Simulation summary

| crystal | symmetry | method | result |
|---|---|---|---|
| defect chalcopyrite HgIn2Te4 | I-4 | r2SCAN+rVV10 | EFG Vzz (Hg) -1.52 ×10²¹ V/m²; ηQ(Hg) 0.00; size of the Hg NMR quadrupolar coupling CQ 14.2 MHz; highest-frequency Hg NQR line 7.11 MHz |
| Ni2PdPt | #47 | r2SCAN + spin-orbit coupling | orbital contribution to the Ni magnetic moment with spins oriented along the c axis 0.041 Bohr magnetons; orbital contribution to the Pt magnetic moment with spins oriented along the c axis 0.119 Bohr magnetons; Ni orbital magnetic moment (spin quantization axis along a) 0.044 Bohr magnetons; Pd orbital magnetic moment (spin quantization axis along a) 0.010 Bohr magnetons |